Simulation summary

DD-RSH-CAM run on C3LuN6Sc (No. 146) finished: calculated Eg (direct) = 5.834 eV, optical transition energy (median) = 9.354 eV
DD-RSH-CAM run on C16H16N2S4 (P-1), at 4 GPa finished: calculated Eg (direct) = 3.646 eV
MN15 run on As3SbSe6 (No. 11), +1.6% uniaxial strain along [100], other dimensions held finished: calculated Eg (direct) = 2.513 eV
HSE06+D3(BJ) run on C7H3F2P (No. 11) finished: calculated Eg (direct) = 3.649 eV